DFT results

| Compound | Symmetry | System | Functional | Remark | Result |
|---|---|---|---|---|---|
| InAs | - | Hf_{In} defect, defects of charge +1 at 1 × 10²⁰ cm⁻³, no scattering by free electrons or holes | r2SCAN + T-matrix and Boltzmann transport | this method missed its lab check on dopants that give free carriers; the defect's scattering is probably a little low; the host's gap nearly or wholly closes in this functional | κ_L reduction at room temperature 33 %; increase in inverse thermal conductivity at room temperature 21 m K/kW |
| AlN | - | Sn_{Al} defect, direction-averaged, q = -1, n_def = 1e20 cm⁻³, carrier-phonon scattering not included | PBEsol (partly with r2SCAN force constants) + T-matrix and Boltzmann transport | the same calculation in r2SCAN missed its lab check on dopants that give free carriers; the defect's scattering is probably a little low | κ_L reduction at room temperature 72 %; increase in inverse thermal conductivity at room temperature 8.3 m K/kW |
| GaAs | - | Sb_{Ga} defect, defects of charge +2 at 1 × 10²⁰ cm⁻³, no scattering by free electrons or holes | HSE06 (partly with r2SCAN force constants) + T-matrix and Boltzmann transport | the same calculation in r2SCAN missed its lab check on dopants that give free carriers; the defect's scattering is probably a little low; the change in the bonds probably reaches beyond the atoms calculated; from a small supercell, whose images affect the defect strongly | κ_L reduction at room temperature 23 %; increase in inverse thermal conductivity at room temperature 6.4 m K/kW |
| AlAs | - | Si_{As} defect, defects of charge -1 at 1 × 10²⁰ cm⁻³, no scattering by free electrons or holes | HSE06 (partly with r2SCAN force constants) + T-matrix and Boltzmann transport | the same calculation in r2SCAN missed its lab check on dopants that give free carriers; the defect's scattering is probably a little low | κ_L reduction at room temperature 35 %; increase in inverse thermal conductivity at room temperature 5.4 m K/kW |
| AlSb | - | Si_{Sb} defect, defects of charge -1 at 1 × 10²⁰ cm⁻³, no scattering by free electrons or holes | PBEsol (partly with r2SCAN force constants) + T-matrix and Boltzmann transport | the same calculation in r2SCAN missed its lab check on dopants that give free carriers; the defect's scattering is probably a little low | κ_L reduction at room temperature 35 %; increase in inverse thermal conductivity at room temperature 13 m K/kW |
| 4H-SiC | P6_3mc | B_{C} defect, polytype 4H, cubic (k) C site, charge state -1, N_def = 1E20 cm^-3, direction-averaged, carrier scattering of phonons omitted | HSE06 (partly with r2SCAN force constants) + T-matrix and Boltzmann transport | the same calculation in r2SCAN missed its lab check on dopants that give free carriers; the defect's scattering is probably a little low; the change in the bonds probably reaches beyond the atoms calculated | κ_L reduction at room temperature 8.2 %; increase in inverse thermal conductivity at room temperature 0.19 m K/kW |
| ZnInGaO4 | R3m | N_{O} defect, direction-averaged, 1×10²⁰ cm⁻³ neutral defects on Ga3Zn1-coordinated oxygen sites of the ordered structure, 1 unpaired spin each | PBEsol (partly with r2SCAN force constants) + T-matrix and Boltzmann transport | the same calculation in r2SCAN missed its lab check; leaves out scattering by the defect's spin or reorientation; the real, disordered material conducts heat much less well; probably a little high, from the phonon mesh | κ_L reduction at room temperature 3.7 %; increase in inverse thermal conductivity at room temperature 1.6 m K/kW |
| MgO | Fm-3m | Sn on Mg's site, charge +2, no free-carrier scattering, 1e20 defects/cm³ | HSE06 (partly with r2SCAN force constants) + T-matrix and Boltzmann transport | the same calculation in r2SCAN missed its lab check on dopants that give free carriers; the defect's scattering is probably a little low | κ_L reduction at room temperature 29 %; increase in inverse thermal conductivity at room temperature 7.4 m K/kW |
| beta-Ga2O3 | - | Co_{Ga} defect, Ga(oct) site, charge state 0, [defect] = 1 × 10²⁰ cm⁻³, directional average | r2SCAN + T-matrix and Boltzmann transport | this method missed its lab check; probably a little high, from the phonon mesh | κ_L reduction at room temperature 3.9 %; increase in inverse thermal conductivity at room temperature 2.1 m K/kW |
| GaN | - | Ni_{i} defect, charge state +2, 2 unpaired electrons, free-carrier scattering neglected, defect concentration 1 × 10²⁰ cm⁻³, directionally averaged | r2SCAN + T-matrix and Boltzmann transport | this method missed its lab check on dopants that give free carriers; the defect's scattering is probably a little low; leaves out scattering by the defect's spin or reorientation | κ_L reduction at room temperature 51 %; increase in inverse thermal conductivity at room temperature 4.3 m K/kW |
| zinc-blende GeSi | F-43m | Pd on Ge's site, ordered model, neutral, 1e20 defects/cm³ | PBEsol (partly with r2SCAN force constants) + T-matrix and Boltzmann transport | the same calculation in r2SCAN missed its lab check; rough, as its electronic state depends on the k-points; the real, disordered material conducts heat much less well; the force constants are rough | κ_L reduction at room temperature 78 %; increase in inverse thermal conductivity at room temperature 33 m K/kW |
| InP | - | Se_{P} defect, defects of charge +1 at 1 × 10²⁰ cm⁻³, no scattering by free electrons or holes | r2SCAN + T-matrix and Boltzmann transport | this method missed its lab check on dopants that give free carriers; the defect's scattering is probably a little low | κ_L reduction at room temperature 47 %; increase in inverse thermal conductivity at room temperature 14 m K/kW |
| bixbyite In2O3 | Ia-3 | vacancy on the In sublattice, In position of site symmetry S6, defect charge -3, defect density 1E20/cm³, electron-phonon scattering not included | r2SCAN + T-matrix and Boltzmann transport | this method missed its lab check on dopants that give free carriers; the defect's scattering is probably a little low; a lower structure may have been missed; this charge state may not be the stable one | κ_L reduction at room temperature 31 %; increase in inverse thermal conductivity at room temperature 34 m K/kW |
| Si | - | N_{i} defect, defects of charge +1 at 1 × 10²⁰ cm⁻³, no scattering by free electrons or holes | PBEsol (partly with r2SCAN force constants) + T-matrix and Boltzmann transport | the same calculation in r2SCAN missed its lab check on dopants that give free carriers; from a small supercell, whose images affect the defect strongly; rough, as an atom is too loosely held to be harmonic | κ_L reduction at room temperature 57 %; increase in inverse thermal conductivity at room temperature 10 m K/kW |
| cubic diamond (C) | - | vacancy on the C sublattice, defects of charge +2 at 1 × 10²⁰ cm⁻³, no scattering by free electrons or holes | PBEsol (partly with r2SCAN force constants) + T-matrix and Boltzmann transport | the same calculation in r2SCAN missed its lab check on dopants that give free carriers; from a small supercell, whose images affect the defect strongly; a lower structure may have been missed; this charge state may not be the stable one | κ_L reduction at room temperature 72 %; increase in inverse thermal conductivity at room temperature 1.1 m K/kW |
| sapphire (Al2O3) | - | Si_{i} defect, direction-averaged, q = +4, n_def = 1e20 cm⁻³, carrier-phonon scattering not included | HSE06 (partly with r2SCAN force constants) + T-matrix and Boltzmann transport | the same calculation in r2SCAN missed its lab check on dopants that give free carriers; the defect's scattering is probably a little low | κ_L reduction at room temperature 28 %; increase in inverse thermal conductivity at room temperature 11 m K/kW |
| zinc-blende BP | F-43m | C_{B} defect, defects of charge +1 at 1 × 10²⁰ cm⁻³, no scattering by free electrons or holes | r2SCAN + T-matrix and Boltzmann transport | this method missed its lab check on dopants that give free carriers | κ_L reduction at room temperature 5.2 %; increase in inverse thermal conductivity at room temperature 0.12 m K/kW |
| BN | F-43m | Cl_{N} defect, defect charge +1, spin moment 1 μ_B, 1×10²⁰ defects per cm³, phonon-electron scattering not included | HSE06 (partly with r2SCAN force constants) + T-matrix and Boltzmann transport | the same calculation in r2SCAN missed its lab check on dopants that give free carriers; the defect's scattering is probably a little low; leaves out scattering by the defect's spin or reorientation | κ_L reduction at room temperature 52 %; increase in inverse thermal conductivity at room temperature 1.2 m K/kW |
| β-Si3N4 | - | Nb_{Si} defect, direction-averaged, q = +1, n_def = 1e20 cm⁻³, carrier-phonon scattering not included | r2SCAN + T-matrix and Boltzmann transport | this method missed its lab check on dopants that give free carriers; the defect's scattering is probably a little low; may not be converged in the phonon mesh; this method makes the pure crystal's conductivity far too high; a defect's relative effect may be much too large | κ_L reduction at room temperature 63 % |
| rutile SnO2 | P4_2/mnm | Mg_{Sn} defect, direction-averaged, q = -2, n_def = 1e20 cm⁻³, carrier-phonon scattering not included | r2SCAN + T-matrix and Boltzmann transport | this method missed its lab check on dopants that give free carriers; the defect's scattering is probably a little low | κ_L reduction at room temperature 21 %; increase in inverse thermal conductivity at room temperature 5.5 m K/kW |
| monoclinic HfO2 | P2_1/c | La_{Hf} defect, direction-averaged, q = -1, n_def = 1e20 cm⁻³, carrier-phonon scattering not included | r2SCAN + T-matrix and Boltzmann transport | this method missed its lab check on dopants that give free carriers; the defect's scattering is probably a little low; the host's anharmonic force constants fit less well than usual | κ_L reduction at room temperature 17 %; increase in inverse thermal conductivity at room temperature 15 m K/kW |
| wurtzite InN | P63mc | O on N's site, charge +1, no free-carrier scattering, 1e20 defects/cm³, averaged over directions | PBEsol (partly with r2SCAN force constants) + T-matrix and Boltzmann transport | the same calculation in r2SCAN missed its lab check on dopants that give free carriers; the defect's scattering is probably a little low; the host's gap nearly or wholly closes in this functional | κ_L reduction at room temperature 17 %; increase in inverse thermal conductivity at room temperature 1.8 m K/kW |